Simulation summary

Q: What does LAK give for orthorhombic TiHf2CN2 (space group Imm2, no. 44) (+2.25% biaxial strain in the (001) plane)?
A: The density of states within about 0.2 eV of the Fermi energy is 0.317 states/eV per atom.